Computed values

crystal; space group; method; remark; energy of formation [eV per atom]
orthorhombic ZnPd2Ca2; Immm; AM05; doubtful: it includes the strain energy of another functional's geometry; -0.62
hexagonal Ti3ScN4; P63/mmc; PBEsol; -; -1.93
tetragonal Ni3Co3FeMn; P4mm; PBEsol; -; -0.01
hexagonal Ni3PtGe2; P-6m2; vdW-DF; doubtful: it includes the strain energy of another functional's geometry; -0.02
CaPd6Bi; Amm2; PBEsol; -; -0.39
orthorhombic SeO2Cl2; Fdd2; r²SCAN+D3(BJ); -; -0.38
orthorhombic AlZn2Y; Cmcm; PBEsol; -; -0.43
Ir5GaAl4; P4/mmm; HSE06; -; -1.04
rhombohedral MoW4Ta2; R-3m; PBEsol; -; -0.12
monoclinic Au6MnTi; C2/m; r²SCAN; -; -0.27
Y3Co2Sn4; P-6; PET-OMat-S (machine-learned potential); -; -0.53
orthorhombic ordered Ge0.5Sn0.5Se0.75Te0.25; Amm2; LDA; doubtful: it includes the strain energy of another functional's geometry; -0.17
monoclinic Pt3PdSi4; Cc; PET-OMat-S (machine-learned potential); -; -0.64
monoclinic Sn2MgI6; C2/m; rev-vdW-DF2; -; -1.00
rhombohedral Sn2TiS3Se3; R3; HSE06; doubtful: it includes the strain energy of another functional's geometry; -0.65
tetragonal Al4CuRh3; P4/mmm; SevenNet-0 (machine-learned potential); -; -0.90